First-principles data

With PET-OMAD-S (machine-learned potential), we obtain for a neutral N vacancy defect in Ti3CN2 [#164] (24-atom cell, μi = μi(pure element)) a defect formation enthalpy ΔHf of 3.13 eV. With WC, we obtain for L10 AgAu [#123] a DOS within ~0.4 eV of EF of 0.266 states/eV per atom and a mixing enthalpy (reference states: Ag and Au, both in space group Fm-3m) of -63.33 meV per atom. With DFT (PBE), we obtain for a neutral La-on-Al antisite defect in LaAlO3 [#140] (supercell size: 40 atoms) an average outward breathing displacement of the defect's nearest neighbours of 0.258 angstrom and a maximum host-atom displacement Δr_max of 0.442 angstrom. Calculations on PbGeSi4C4Sn2 [#8] with PET-OMAD-S (machine-learned potential) yield a Debye temperature from elastic constants of 297.0 K.